Simulation summary

Crystal, Space group, Method, Result
La2Ag2Sn, Immm, r2SCAN, states at the Fermi level per eV per atom of its element (La 5d) 1.39; states at the Fermi level per eV per atom of its element (La 4f) 0.11; states at the Fermi level per eV per atom of its element (Ag 4d) 0.043; states at the Fermi level per eV per atom of its element (Sn 5s) 0.039; states at the Fermi level per eV per atom of its element (Sn 5p) 0.29
CaGaSb, Cmcm, r2SCAN+rVV10, states at the Fermi level per eV per atom of its element (Ca 3d) 0.049; states at the Fermi level per eV per atom of its element (Ga 4s) 0.060; states at the Fermi level per eV per atom of its element (Ga 4p) 0.067; states at the Fermi level per eV per atom of its element (Sb 5s) 0.001; states at the Fermi level per eV per atom of its element (Sb 5p) 0.049
CaLaCuSeS2, Cmcm, r2SCAN, energy above hull 69 meV/atom; cohesive energy 4.90 eV/atom; density 4.46 g/cm³
ordered Cs0.5Rb0.5InCl4, I-4, r2SCAN+rVV10, hole mass (in the ab plane) 7.2 m_e
Mg2Al2Se4S, P-3m1, r2SCAN + SOC, r2SCAN gap with the coupling 1.97 eV
ordered Sr0.5Ca0.5Au2In, R-3m, r2SCAN, interband ε2 (3 eV) 5.1; interband ε2 (5 eV) 4.8
Sm2Ru5Ga9, I4/mmm, r2SCAN, elastic constant (C11) 242 GPa; elastic constant (C12) 107 GPa; elastic constant (C13) 98.8 GPa; elastic constant (C33) 250 GPa; elastic constant (C44) 94.2 GPa; elastic constant (C66) 99.9 GPa
Sr6Ga5, Immm, r2SCAN, log moment slope with log volume 2.03; hydrostatic bulk modulus 27.1 GPa